First-principles data

LAK on r²SCAN geometries run on non-crystalline InGaZnO4 formed by cooling at 270 kelvin per picosecond, O atom (bonded to 1 In and 2 Zn; 3.54 Å from the defect) at interstitial H (charge -1; as a hydroxyl; nearest metals Zn at 2.5 Å, Ga at 2.6 Å, Zn at 2.6 Å, Ga at 2.8 Å and In at 2.8 Å) (remark: such values missed their lab check; a learned potential made the glass; it may ionize in a larger cell; metals trap two of the electrons, and in HSE06 such forms are almost never as stable as charge +1) finished: ¹⁷O quadrupolar coupling constant C_Q = 4.60 MHz